{"formula": "O₆Se₂Zr", "sg": "P-3m1", "case": "+1.5% isotropic strain within the (0001) plane", "xc": "r²SCAN+D3(BJ)", "ε_⊥ (normal to the (0001) plane) [%]": -2.261}